CdPbS2 (space group P4/mmm)
functional: LDA
density of states N(E) averaged over approximately EF ± 0.4 eV: 0.163 states/eV per atom
largest normal-mode wavenumber at the simulation cell's Brillouin-zone center: 191.9 cm-1

Nb4S3Se5 (space group P3m1), -2.4% uniaxial strain along [1-100]
functional: v2-sregTM
density of states N(E) averaged over approximately EF ± 0.4 eV: 0.713 states/eV per atom

hexagonal MoP
functional: r²SCAN+rVV10
density of states N(E) averaged over approximately EF ± 0.4 eV: 0.379 states/eV per atom
free-carrier plasma energy averaged over all directions: 5.543 eV
Drude ħω_p (ab-plane component): 5.218 eV
Drude plasma frequency for light polarized along c: 6.142 eV
orientationally averaged ρλ figure of merit: 11.42 10⁻¹⁶ Ω m²
in-plane ρλ product: 13.04 10⁻¹⁶ Ω m²

monoclinic RhAgTe4 (space group No. 10)
functional: HSE06
density of states N(E) averaged over approximately EF ± 0.4 eV: 0.252 states/eV per atom

SrRh2Sb2 (space group P3221)
functional: LDA
density of states N(E) averaged over approximately EF ± 0.4 eV: 0.337 states/eV per atom

rhombohedral ordered Si2.5Ge0.5P4 (space group No. 166)
functional: HSE06
density of states N(E) averaged over approximately EF ± 0.4 eV: 0.257 states/eV per atom
Voigt–Reuss–Hill shear modulus: 43.92 GPa
E_Hill: 116.6 GPa
largest normal-mode wavenumber at the simulation cell's Brillouin-zone center: 463.0 cm-1
energy of mixing ΔE_mix (reference states: Ge3P4 and Si3P4, both in space group Fd-3m): 18.18 meV per atom
Hill-averaged Poisson ratio: 0.327

monoclinic Y6C3Se2S (space group No. 12), at 3 gigapascals
functional: PBEsol
density of states N(E) averaged over approximately EF ± 0.4 eV: 0.157 states/eV per atom

monoclinic Al5N2SbP2 (space group No. 8)
functional: HISS
density of states N(E) averaged over approximately EF ± 0.4 eV: 0.081 states/eV per atom
energy of mixing ΔE_mix (reference states: Al5N2P3 and Al5N2Sb3, both in space group Imm2): 20.52 meV per atom

tetragonal Hf3ZrV4Ge4 (space group No. 107)
functional: vdW-DF2
density of states N(E) averaged over approximately EF ± 0.4 eV: 0.532 states/eV per atom
energy of mixing ΔE_mix (reference states: HfVGe and ZrVGe, both in space group P4/nmm): 0.499 meV per atom

cubic Ni3PdTl8 (space group No. 221)
functional: HSE06
remark: doubtful
density of states N(E) averaged over approximately EF ± 0.4 eV: 0.369 states/eV per atom

1T-TiTe2
functional: MVS
density of states N(E) averaged over approximately EF ± 0.4 eV: 0.448 states/eV per atom

tetragonal Lu8Si5C (space group No. 82)
functional: MS-PBEl
density of states N(E) averaged over approximately EF ± 0.4 eV: 0.333 states/eV per atom

trigonal Sb5AsP6 (space group No. 157)
functional: r²SCAN+D4
density of states N(E) averaged over approximately EF ± 0.4 eV: 0.139 states/eV per atom
energy of mixing ΔE_mix (reference states: AsP and SbP, both in space group P-3m1): 6.517 meV per atom

BaCuGe3 (space group I4mm)
functional: TM
density of states N(E) averaged over approximately EF ± 0.4 eV: 0.236 states/eV per atom

CuScBiCrO6 (space group Cm)
functional: r2SCAN
density of states N(E) averaged over approximately EF ± 0.4 eV: 0.193 states/eV per atom
spin polarization ratio near the Fermi energy: 96.41 %
largest normal-mode wavenumber at the simulation cell's Brillouin-zone center: 645.7 cm-1
maximum atom-resolved spin moment: 1.952 μB

BaAuAgSn2 (space group F222)
functional: PBEsol
density of states N(E) averaged over approximately EF ± 0.4 eV: 0.396 states/eV per atom
largest normal-mode wavenumber at the simulation cell's Brillouin-zone center: 165.7 cm-1

orthorhombic SrHfPt2 (space group No. 65)
functional: r²SCAN+rVV10
density of states N(E) averaged over approximately EF ± 0.4 eV: 0.519 states/eV per atom

tetragonal Cu8Ge (space group No. 139)
functional: r²SCAN-L
density of states N(E) averaged over approximately EF ± 0.4 eV: 0.295 states/eV per atom

monoclinic Pd5Cd (space group No. 10)
functional: HSEsol
density of states N(E) averaged over approximately EF ± 0.4 eV: 0.633 states/eV per atom

tetragonal BaSr2InO (space group No. 123)
functional: HSE06
density of states N(E) averaged over approximately EF ± 0.4 eV: 0.573 states/eV per atom

orthorhombic Ti6Nb3NiPd2 (space group No. 65), applied [100]–[001] shear of +1.12%
functional: r2SCAN
density of states N(E) averaged over approximately EF ± 0.4 eV: 0.991 states/eV per atom
energy relative to the unstrained structure: 0.397 meV per atom
shear component of the stress tensor: 0.705 GPa

tetragonal Rh2PdAuNi4Ge4 (space group No. 107), under biaxial strain of +1.6% in the (001) plane
functional: v2-sregTM
density of states N(E) averaged over approximately EF ± 0.4 eV: 0.346 states/eV per atom

monoclinic Ga2Al3O8 (space group No. 12), +2% biaxial strain in (010), no Poisson relaxation
functional: LDA
density of states N(E) averaged over approximately EF ± 0.4 eV: 0.415 states/eV per atom

hexagonal HfTa5N6 (space group No. 187), lattice parameters set to HfZr5N6 values
functional: HISS
density of states N(E) averaged over approximately EF ± 0.4 eV: 0.192 states/eV per atom